Simulation summary

Compound & Case & Method & Remark & Result \\
\hline
ZrO2, tetragonal, S.G. P42/nmc, cation sites 6.25% Si and 6.25% Ti & cell and ions relaxed to zero stress, single Zr28Si2Ti2O64 SQS cell & HSE06 on r2SCAN+rVV10 geometries & not checked against measurements & computed band gap (counting any defect levels) 4.58 eV \\
ZrO2:(Al,W) in the polar Pca2₁ phase, on 6.25% and 3.12% of cation sites respectively & cell relaxed to zero stress, single Zr29Al2WO64 SQS, all units switched together via the tetragonal structure & HSE06 on r2SCAN+rVV10 geometries & the tetragonal structure is distorted & computed band gap (at the transition state) 4.17 eV \\
HfO2:Y,V (9.38 and 9.38 cat%, respectively) in the monoclinic P21/c phase & cell and ions relaxed to zero stress, single Hf26Y3V3O64 SQS cell & HSE06 on r2SCAN+rVV10 geometries & not checked against measurements & computed band gap (counting any defect levels) 3.28 eV \\
P42/nmc tetragonal Hf0.5Zr0.5O2:(Al,F), Al on 6.25% of cation sites, F on 3.12% of anion sites & cell and ions relaxed to zero stress, single Hf15Zr15Al2O62F2 SQS cell & HSE06 on r2SCAN+rVV10 geometries & not checked against measurements & computed band gap (counting any defect levels) 5.84 eV \\
SnSSe (S/Sn/Se, bottom to top) atop monolayer HfSe2, AbC BaC stacking & bottom-up stacking notation, uppercase anions, strained into a commensurate 1×1 cell & DFT (LDA) & not checked against measurements; rough, as the gap is nearly or fully closed & computed band gap 0.12 eV \\
antipolar orthorhombic (Pbca) HfO2 with Se on 3.12% of the anion sites & no external stress, supercell composition Hf32O62Se2 & DFT-r2SCAN & not checked against measurements & computed band gap (counting any defect levels) 2.67 eV \\
m-phase Hf0.5Zr0.5O2 (P21/c) with a tin content of 6.25% of all cations & lattice-matched to the polar phase's (111) plane under +2% biaxial strain, own minimum-energy orientation, cation disorder from a single Hf15Zr15Sn2O64 SQS & HSE06 on r2SCAN+rVV10 geometries & not checked against measurements & computed band gap (counting any defect levels) 5.48 eV \\
polar Pca2₁ Hf0.5Zr0.5O2 containing Mg on 6.25% of cation sites together with compensating O-site vacancies on 3.12% of O sites & (111) film, ε_xx = ε_yy = 0%, single SQS cell (Hf15Zr15Mg2O62), lowest unconstrained switching pathway found, 32 f.u. switched & HSE06 on r2SCAN+rVV10 geometries & - & computed band gap (at the transition state) 5.60 eV \\
polar orthorhombic (Pca21) ZrO2 with uncompensated vacancies on 1.56% of the O sites & (001) film at -2% biaxial strain, Zr32O63 cell, uniform polarization reversal with oxygen crossing the cation planes, through Pbcm & HSE06 on r2SCAN+rVV10 geometries & - & computed band gap (at the transition state) 2.60 eV \\
GaN (wurtzite), Mg content 16.7% and Si content 16.7% of cation sites & (0001) film, ε_xx = ε_yy = +2%, single SQS cell (Ga32Mg8Si8N48), lowest unconstrained switching pathway found, 48 f.u. switched & HSE06 on r2SCAN+rVV10 geometries & - & computed band gap (at the transition state) 3.01 eV \\
Hf0.5Zr0.5O2:(Mg,W) in the polar Pca2₁ phase, on 6.25% and 6.25% of cation sites respectively & cell relaxed to zero stress, single Hf14Zr14Mg2W2O64 SQS, all units switched together via the tetragonal structure & HSE06 on r2SCAN+rVV10 geometries & the tetragonal structure is distorted & computed band gap (at the transition state) 4.25 eV \\
8-formula-unit BaTiO3 perovskite supercell with 2 Pb substituted for Ba & space group Cm, single quasi-random configuration, relaxed stress-free cell & DD-PBE0 on r2SCAN+rVV10 geometries & not checked against measurements & computed band gap 3.55 eV \\
S-doped layered hexagonal Zn0.67Mg0.33O, held flat, with S on 8.33% of anion sites & cell and ions relaxed to zero stress, single Zn32Mg16O44S4 SQS cell & DFT-PBEsol & the same calculation in HSE06 missed its lab check & computed band gap (counting any defect levels) 1.40 eV \\
La/Na co-substituted Sr5Ti4O13 (Ruddlesden-Popper phase, 1 La and 1 Na replacing Sr in 2 f.u.) & lowest in energy of the arrangements tried, cell shape and volume relaxed, space group P1 & HSE06 on r2SCAN+rVV10 geometries & not checked against measurements & computed band gap 3.23 eV \\
AlN (wurtzite), Ga content 12.5% and Y content 12.5% of cation sites & zero external stress, single Al36Ga6Y6N48 SQS cell, lowest-lying free (unconstrained) switching path found, 48-f.u. cell & HSE06 on r2SCAN+rVV10 geometries & - & computed band gap (at the transition state) 4.02 eV \\
zinc and titanium co-doped Al0.67Sc0.33N, hexagonal BN-like polymorph with planarity enforced, 2.08% and 2.08% of cation sites respectively & cell and ions relaxed to zero stress, single Al30Sc16TiZnN48 SQS cell & HSE06 on r2SCAN+rVV10 geometries & this method missed its lab check & computed band gap (counting any defect levels) 2.71 eV \\
polar Pca2₁ HfO2 containing Eu on 18.8% of cation sites together with compensating O-site vacancies on 4.69% of O sites & cell and ions relaxed to zero stress, single Hf26Eu6O61 SQS cell & DFT-HSE06 & not checked against measurements; the polar phase is strongly distorted; a more distorted form of the stress-free polar phase is lower; 4f levels left out & computed band gap (counting any defect levels) 5.59 eV \\
Ce-substituted Pca2₁ ZrO2, 6.25% of cation sites & (111) thin film, in-plane biaxial strain +1%, one Zr30Ce2O64 quasirandom supercell, homogeneous ferroelectric switching along the polar/spacer layer-exchange path & HSE06 on r2SCAN+rVV10 geometries & - & computed band gap (at the transition state) 4.11 eV \\
antipolar orthorhombic Pbca Hf0.5Zr0.5O2 with an uncompensated oxygen-vacancy concentration of 1.56% of O sites & lattice-matched to the polar phase's (001) plane under 0% biaxial strain, own minimum-energy orientation, cation disorder from a single Hf16Zr16O63 SQS & DFT-PBEsol & not checked against measurements & computed band gap (counting any defect levels) 1.43 eV \\
AFE Pbca HfO2 containing substitutional N (3.12% of anion sites) and compensating O vacancies (1.56% of O sites) & lattice-matched to the (111) plane of the polar phase at +2% biaxial strain, in its own lowest-energy orientation, Hf32O61N2 supercell & HSE06 on r2SCAN+rVV10 geometries & not checked against measurements & computed band gap (counting any defect levels) 4.84 eV \\
monoclinic (P21/c) Hf0.5Zr0.5O2 with Mg on 3.12% of the cation sites and Ta on 6.25% of the cation sites & stress-free, one quasi-random Zr15Hf14Ta2MgO64 cell & HSE06 on r2SCAN+rVV10 geometries & not checked against measurements & computed band gap (counting any defect levels) 5.16 eV \\
Pca2₁ Hf0.5Zr0.5O2 with 6.25% Y on cation sites and 3.12% H on anion sites & cell and ions relaxed to zero stress, single Hf15Zr15Y2O62H2 SQS cell & DFT-HSE06 & not checked against measurements & computed band gap (counting any defect levels) 5.68 eV \\
Ti-site co-substituted SrTiO3 perovskite (1 In + 1 Nb, 8-f.u. cell) & lowest in energy of the arrangements tried, cell shape and volume relaxed, space group P1 & r2SCAN+rVV10 & not checked against measurements & computed band gap 2.33 eV \\
ZB GaN containing 4.17% chromium (cation basis) & cell and ions relaxed to zero stress, single Ga46Cr2N48 SQS cell & DFT (LDA) & the same calculation in HSE06 missed its lab check & computed band gap (counting any defect levels) 0.00 eV \\
HfO2:(Mg,Nb) in the polar Pca2₁ phase, on 3.12% and 6.25% of cation sites respectively & unstressed, one Hf29Nb2MgO64 SQS, uniform polarization inversion, SA-type oxygen displacement across the cation planes, Pbcm structure on the path & HSE06 on r2SCAN+rVV10 geometries & - & computed band gap (at the transition state) 4.73 eV \\
polar orthorhombic Pca21 phase of Hf0.5Zr0.5O2 with sulfur on 1.56% of the anion sites & unstressed, one Hf16Zr16O63S SQS, uniform polarization inversion, SA-type oxygen displacement across the cation planes, Pbcm structure on the path & HSE06 on r2SCAN+rVV10 geometries & - & computed band gap (at the transition state) 4.77 eV \\
HfO2:(Ba,Ta) in the polar Pca2₁ phase, on 3.12% and 6.25% of cation sites respectively & zero external stress, single Hf29Ta2BaO64 SQS cell, lowest-lying free (unconstrained) switching path found, 32-f.u. cell & HSE06 on r2SCAN+rVV10 geometries & - & computed band gap (at the transition state) 5.18 eV \\
polar orthorhombic (Pca21) Hf0.5Zr0.5O2 with Sr on 3.12% of the cation sites and compensating vacancies on 1.56% of the O sites & (001) film at +2% biaxial strain, one quasi-random Zr16Hf15SrO63 cell, lowest unconstrained path found for polarization reversal in 32 formula units & HSE06 on r2SCAN+rVV10 geometries & - & computed band gap (at the transition state) 5.13 eV \\
zinc blende Zn0.67Mg0.33O with Al on 4.17% of the cation sites and compensating vacancies on 2.08% of the cation sites & stress-free, one quasi-random Zn29Mg16Al2O48 cell & HSE06 on r2SCAN+rVV10 geometries & this method missed its lab check & computed band gap (counting any defect levels) 2.82 eV \\
GaN (wurtzite), Li content 4.17% and P content 4.17% of cation sites & cell and ions relaxed to zero stress, single Ga44Li2P2N48 SQS cell & HSE06 on r2SCAN+rVV10 geometries & this method missed its lab check & computed band gap (counting any defect levels) 2.98 eV \\
ZrO2, tetragonal, S.G. P42/nmc, cation sites 3.12% Ba and 6.25% Ta & cell and ions relaxed to zero stress, single Zr29Ta2BaO64 SQS cell & DFT-r2SCAN & not checked against measurements; the tetragonal cell has distorted in this method & computed band gap (counting any defect levels) 4.29 eV \\
beryllium and germanium co-doped GaN, hexagonal BN-like polymorph with planarity enforced, 4.17% and 4.17% of cation sites respectively & cell and ions relaxed to zero stress, single Ga44Be2Ge2N48 SQS cell & HSE06 on r2SCAN+rVV10 geometries & this method missed its lab check & computed band gap (counting any defect levels) 2.72 eV \\